Compound & Symmetry & Method & Remark & Result \\
\hline
YbMnF$_{5}$ & No. 15 & r²SCAN+U & - & electron effective mass 7.80 m_e \\
Ba$_{3}$Pt$_{2}$Sb$_{4}$ & No. 12 & r²SCAN+rVV10 & - & permittivity at 633 nm (ε1) 3.6; permittivity at 633 nm (ε2) 15 \\
Pd$_{8}$Al$_{2}$Se & No. 123 & r²SCAN & - & mean Bader basin volume (Pd) 17.0 Å³; mean Bader basin volume (Al) 7.3 Å³; mean Bader basin volume (Se) 16.8 Å³ \\
PrAgAl$_{2}$ & No. 166 & r²SCAN & - & states at the Fermi level 0.55 per eV per atom \\
TiZnAl & No. 74 & r²SCAN & - & magnetic moment 0.00 μB/atom \\
NbPt$_{8}$Zn$_{2}$ & No. 12 & r²SCAN & - & formation energy -0.48 eV/atom \\
Sc$_{3}$IrGaAl$_{2}$Ge$_{2}$ & No. 38 & r²SCAN & metallic, and in good metals electrons carry most of the heat & electronic thermal conductivity by Wiedemann Franz at 300 K 17 W/(m K); bulk over shear modulus 1.42; longitudinal sound speed 5.93 km/s; transverse sound speed 3.58 km/s; mean sound speed 3.95 km/s; Debye temperature 454 K; minimum lattice thermal conductivity 1.1 W/(m K) \\
Zr$_{3}$Sn & No. 59 & r²SCAN & - & states at the Fermi level 0.76 per eV per atom \\
Sc$_{2}$ZnIn & No. 123 & r²SCAN & - & quadrupole coupling size (Zn) 3.04 MHz; highest NQR line (Zn) 0.911 MHz; field gradient Vzz (In) 2.25 ×10²¹ V/m²; field gradient's asymmetry (In) 0.00; quadrupole coupling size (In) 42.0 MHz; highest NQR line (In) 7.01 MHz \\
RbCl$_{5}$ & No. 8 & r²SCAN+rVV10 & - & electron mass (along [101]) 0.55 m_e; electron mass (along b) 11 m_e \\
Y$_{2}$MnO$_{2}$Se$_{2}$ & No. 36 & r²SCAN & - & magnetic moment 0.00 μB/atom \\
Y8Ge3Se4S & R-3m & r²SCAN & - & colour CIELAB (L*) 63; colour CIELAB (a*) 2; colour CIELAB (b*) 1; colour CIELAB (C*) 2 \\
SrCa2Mg9 & R-3m & r²SCAN & - & elastic constant (C11) 60.5 GPa; elastic constant (C12) 18.6 GPa; elastic constant (C13) 15.0 GPa; elastic constant (C33) 67.6 GPa; elastic constant (C44) 22.1 GPa; elastic constant (C14) 3.9 GPa \\
AgCdBr$_{4}$ & No. 10 & r²SCAN+rVV10 & - & nearest neighbours (Ag–Br) 2.64 Å; nearest neighbours (Cd–Br) 2.71 Å \\
Bi2Cu(SeO3)4 & P21/c & r²SCAN & - & bulk modulus 41 GPa \\
Na$_{2}$Ga$_{2}$As$_{3}$ & No. 14 & r²SCAN & - & formation energy -0.53 eV/atom \\
MnVAsO$_{6}$ & No. 163 & r²SCAN+U & - & nearest neighbours (As–O) 1.83 Å; nearest neighbours (V–O) 1.87 Å; nearest neighbours (Mn–O) 2.20 Å \\
Ti$_{2}$Ir$_{5}$GaB$_{2}$ & No. 127 & r²SCAN & - & electrons per atom (filled shells, Ga 4p) 2.4; band centre from the Fermi level (filled shells, Ga 4p) -5.05 eV; electrons per atom (filled shells, B 2p) 2.6; band centre from the Fermi level (filled shells, B 2p) -5.98 eV \\
Na2Ni(AsO4)(CO3) & P21/m & r²SCAN+U & - & effective density of valence states at 300 K 1.8e+20 per cm³; distance to the next valence band of its spin 0.00 eV; distance to the valence top of the other spin 0.61 eV \\
Cu$_{5}$Al & No. 189 & r²SCAN & - & width of hyperbolic range 0.00 eV; mean interband ε2 from 800 to 2500 nm 25 \\
BaPt2ZnSn & I-4m2 & r²SCAN & - & mean Bader basin volume (Ba) 24.9 Å³; mean Bader basin volume (Pt) 26.7 Å³; mean Bader basin volume (Zn) 15.0 Å³; mean Bader basin volume (Sn) 20.3 Å³ \\
Ca3Cu2Si4O14 & C2/c & r²SCAN & - & hole mass (at 11° from [10−1]) 15 m_e; hole mass (along b) 21 m_e; hole mass (at 22° from [101]) 28 m_e \\
Hf$_{9}$InAl$_{2}$ & No. 123 & r²SCAN & - & width of hyperbolic range 0.00 eV; mean interband ε2 from 800 to 2500 nm 49 \\
CeZnGe & No. 194 & r²SCAN & - & volume 22.3 Å³/atom \\